DFT results

Calculations on a silicon vacancy next to substitutional fluorine on the oxygen site in Si2N2O (Cmc21, no. 36) (charge -1, C1 symmetry, atom: the defect's F, with 1 Si as neighbours) with r2SCAN meta-GGA yield an on-site force constant (stiffest axis, with all other atoms held) of 35.9 eV/Å², an on-site force constant (middle axis, with all other atoms held) of 3.68 eV/Å² and an on-site force constant (softest axis, with all other atoms held) of 2.74 eV/Å².
Calculations on N on P's site next to O on P's site in zinc-blende GaP (F-43m) (charge -1, C1 symmetry, atom: the defect's N, with 4 Ga as neighbours) with r2SCAN meta-GGA (remark: the cell may be too small) yield an on-site force constant (stiffest axis, with all other atoms held) of 13.4 eV/Å², an on-site force constant (middle axis, with all other atoms held) of 11.4 eV/Å² and an on-site force constant (softest axis, with all other atoms held) of 9.60 eV/Å².